Simulation summary

BH3/Rh(100) by detailed balance with unit sticking on RPBE//rev-vdW-DF2 (remark: the same calculation in rev-vdW-DF2 missed its lab check on binding energies) => log10 of the desorption rate constant in s⁻¹ at 200 °C -8.2, log10 of the desorption rate constant in s⁻¹ at 300 °C -4.0, log10 of the desorption rate constant in s⁻¹ at 400 °C -1.0
amorphous 1:1:2 indium-gallium-zinc oxide, Ga atom (bonded to 4 O; 3.65 Å from the defect) at an O vacancy holding one H (charge -1; as H on metal; the missing O was bonded to 1 In, 1 Ga and 2 Zn; nearest metals In at 1.6 Å, Ga at 1.6 Å, Zn at 2.5 Å, Ga at 2.9 Å and Zn at 2.9 Å) by r2SCAN meta-GGA (remark: not checked against measurements; a learned potential made the glass; metals trap two of the electrons, and in HSE06 such forms are almost never as stable as charge +1; without the cell's charged background, about 0.2 eV higher per unit of positive charge; with the core hole its sign may differ) => Ga 1s XPS binding energy shift (initial-state approximation) referenced to the mean of all Ga sites in the defect-free film -0.32 eV, initial-state Ga 1s core-level binding energy shift relative to the same atom in the defect-free structure 0.15 eV
zinc-blende GaAs [F-43m], Ir on Ga's site, charge 0, spin 1, about Cs symmetry, nucleus: Ir with 4 As at 2.38 to 2.41 Å, part of the defect and with the most spin by DD-PBE0 on HSE06 geometries (remark: the ground state is unsure) => spin-up minus spin-down electron count in the atom's Voronoi cell 0.831 electrons
amorphous Ga-Zn-O with Ga:Zn = 1:5, Zn atom (with a share of the trapped electrons; neighbours O at 1.99, 2.15 and 2.16 Å; nearest metal Zn at 2.76 Å; 1.79 Å from the defect) at an O vacancy (charge 0; the missing O was bonded to 4 Zn; nearest metals Zn at 1.5 Å, Zn at 1.8 Å, Zn at 1.9 Å, Zn at 2.5 Å and Zn at 3.3 Å) by r2SCAN meta-GGA (remark: such values missed their lab check; a learned potential made the glass) => ⁶⁷Zn quadrupole coupling constant (C_Q) 18.7 MHz, quadrupolar asymmetry parameter ηQ 0.73
cubic zinc-blende GaN with 4.17% of the cations substituted by Mg and 4.17% by Ge, stress-free, one quasi-random Ga44Mg2Ge2N48 cell by DFT-LDA (remark: the same calculation in HSE06 missed its lab check) => calculated band-gap energy (counting any defect levels) 1.61 eV
ordered Hf0.5Zr0.5O2 [Pc, no. 7], vacancy–vacancy defect pair (Va_O–Va_O), on the O site with 2 Hf + 1 Zr neighbours at a mean 2.11 Å and the O site with 2 Hf + 2 Zr neighbours at a mean 2.19 Å, net spin 1 μB at charge -1 and 0 μB at charge -2, in a metastable form at charge -1 by r2SCAN + one-dimensional multiphonon theory with HSE06 coupling (remark: one charge is never the lowest (negative U); such values missed their lab check badly, and real capture can be far faster) => direct nonradiative multiphonon electron capture cross section at T = 300 K, initial charge state -1 5e-16 cm²
beta-Si3N4 [P63/m], Mg on Si's site next to P on Si's site, charge 0, spin 1/2, about C1 symmetry, nucleus: N with 3 Si at 1.73 to 1.75 Å, 2.75 Å from the atom with the most spin by HSE06 hybrid DFT => local p-channel spin population (PAW-sphere projection) 0.020 electrons
As2Se3 (amorphous), reaction Se-Se + H2 → Se-H + H-Se of one molecule with one Se-Se bond, at one 2.37 Å bond picked for a low product, with the attacked Se bonded to 1 Se and 1 As, and the leaving Se to 1 Se and 1 As at an angle of 97° to the bond by r2SCAN on r2SCAN+rVV10 geometries (remark: the same calculation in r2SCAN+rVV10 missed its lab check on reaction energies; a learned potential made the glass) => net reaction energy E_rxn (reference: molecule in vacuum and empty glass matrix, negative values favorable) 0.10 eV
monoclinic HfO2 [P21/c], Ba on Hf's site next to Ta on Hf's site, in its lowest form at each charge by HSE06 hybrid DFT (remark: not checked against measurements) => formation energy change ΔE_form at the VBM for defect charge -1 and a -1.5% hydrostatic change in cell volume 316 meV, formation energy change ΔE_form at the VBM for defect charge -1 and a +1.5% hydrostatic change in cell volume -338 meV, strain-induced shift in formation energy under -2% in-plane biaxial strain on (001), q = -1, EF = E_VBM 603 meV, strain-induced shift in formation energy under +2% in-plane biaxial strain on (001), q = -1, EF = E_VBM -667 meV, formation energy relative to the unstrained crystal at -1% strain under [100] uniaxial stress, charge -1, Fermi energy at the valence band edge 140 meV, formation energy relative to the unstrained crystal at +1% strain under [100] uniaxial stress, charge -1, Fermi energy at the valence band edge -153 meV
the first intermediate in the aqueous cleavage of the Si-O bond of Si(OH)3-OB(OH)3⁻ (a cluster model of borosilicate glass) by HF2⁻ with NH4⁺, 3 further explicit waters, etchant at 1 mol/L, its parts already together, associative path; at this point: adduct by B3LYP-D4/C-PCM => r(Si–O_leaving) 1.643 Å, length of the new Si-F bond 1.805 Å, angle between the newly bound group and the leaving group at the reaction center 88 °
amorphous In-Ga-O with In:Ga = 2:1, In atom (bonded to 6 O; 3.45 Å from the defect) at an O vacancy (charge 0; the missing O was bonded to 3 In; nearest metals In at 1.6 Å, In at 1.9 Å, In at 2.3 Å, In at 3.3 Å and In at 3.5 Å) by r2SCAN meta-GGA (remark: such values missed their lab check, which had only other elements; a learned potential made the glass) => ¹¹⁵In quadrupolar coupling constant C_Q 200 MHz, quadrupolar asymmetry parameter ηQ 0.87
the gas-phase protolysis WCl6 + CH3CH2OH → W(CH3CH2O)Cl5 + HCl by PBE0-D3(BJ)//ωB97X-D3(BJ) (remark: the same calculation in ωB97M-V missed its lab check on transition metals' reaction enthalpies) => H(products) − H(reactants) at 298 K -58.9 kJ mol⁻¹